When BaCaGe in Pnma, orthorhombic is calculated with r²SCAN, the E$_{form}$ of the lowest-energy stoichiometric antisite pair is 0.55 eV.
We ran r²SCAN on YIrGe in Pnma, orthorhombic and found that its E$_{form}$ of the lowest-energy stoichiometric antisite pair is 2.48 eV.
When Ho$_{2}$GaSi in P2$_{1}$/m, monoclinic is calculated with r²SCAN, the E$_{form}$ of the lowest-energy stoichiometric antisite pair is 0.07 eV.
When LuMn$_{6}$Ge$_{6}$ in P6/mmm, hexagonal is calculated with r²SCAN, the E$_{form}$ of the lowest-energy stoichiometric antisite pair is 2.41 eV.
We ran r²SCAN on Cu3Au-type Mn$_{3}$Ge and found that its E$_{form}$ of the lowest-energy stoichiometric antisite pair is 1.11 eV.
When CaYCu in Cmcm, orthorhombic is calculated with r2SCAN+rVV10, the E$_{form}$ of the lowest-energy stoichiometric antisite pair is 0.52 eV.
We ran r²SCAN on Li$_{4}$HfS$_{4}$ in I-42m, tetragonal and found that its E$_{form}$ of the lowest-energy stoichiometric antisite pair is 1.95 eV.
We ran r²SCAN on Hf$_{3}$As in C2/c, monoclinic and found that its E$_{form}$ of the lowest-energy stoichiometric antisite pair is 3.08 eV.
We ran r²SCAN on ThSi2-type yttrium disilicide (remark: another defect is cheaper) and found that its E$_{form}$ of the lowest-energy stoichiometric antisite pair is 4.33 eV.
When AgCuHgSnSe4 in I-4 (elements: metals) is calculated with r2SCAN+rVV10, the E$_{form}$ of the lowest-energy stoichiometric antisite pair is 0.17 eV.
We ran r²SCAN on Co$_{19}$Si$_{8}$B$_{4}$ in C2, monoclinic and found that its E$_{form}$ of the lowest-energy stoichiometric antisite pair is 1.22 eV.
When Pa$_{2}$AuAl$_{3}$ in P6$_{3}$/mmc, hexagonal is calculated with r²SCAN, the E$_{form}$ of the lowest-energy stoichiometric antisite pair is 0.60 eV.